formula	symmetry	case	theory	remark	surface energy [J/m2]
Mn3Co2	R-3m	(01-15) surface	r²SCAN	-	2.34
GaCo$_6$Ta (111)	Fm-3m	-	r²SCAN	-	2.02
ReTa$_2$Hf$_4$C$_3$N$_2$ (10-19)	P6$_3$/mmc	-	r²SCAN	-	2.62
CuRu3O12	R3c	(10-11) surface	r2SCAN+U	-	0.11
AsTeCl (0001)	R3m	-	r2SCAN+rVV10	may be polar	0.31
C11b NbSi$_2$ (001)	I4/mmm	-	r²SCAN	-	1.71
NiNb$_3$ (221)	Pm-3n	treated as non-magnetic	r²SCAN	-	2.54
Al$_6$CrTi$_{11}$N$_6$ (11-21)	P31m	-	r²SCAN	-	2.02
CoCaSrN$_2$ (100)	C2/m	-	r²SCAN	-	0.74
Mn$_3$Hf$_2$Si (11-22)	P6$_3$/mmc	-	r²SCAN	-	2.15
CuTiSi (101)	Pnma	-	r²SCAN	-	2.14
CrNa$_2$N$_2$ (110)	Ibam	-	GGA-PBEsol	-	0.51
L21 SnTiPd$_2$ (110)	-	-	r²SCAN	-	1.35
Pb$_3$Zr$_5$Si (10-10)	P6$_3$/mcm	-	r²SCAN	-	1.29
Ti$_3$Sb$_2$S$_8$ (0001)	R-3m	-	r2SCAN+rVV10	-	0.19
TiFeLa$_2$PN$_3$ (100)	P4/nmm	-	r²SCAN	-	1.33